First-principles data

formula & case & functional & principal ¹³C hyperfine value (smallest in size) [MHz] & principal ¹³C hyperfine value (middle in size) [MHz] & principal ¹³C hyperfine value (largest in size) [MHz] & core-polarization part of the isotropic ¹³C hyperfine coupling [MHz] \\
\hline
4H-SiC & titanium interstitial (Ti$_{\mathrm{i}}$), 4H polytype, charge +3, spin 1/2, about Cs symmetry, nucleus: C with 4 Si at 1.90 to 2.04 Å and 1 Ti at 2.06 Å, 2.06 Å from the atom with the most spin, mean of 2 alike & HSE06 hybrid DFT & -5.76 & -9.52 & 9.69 & -5.96 \\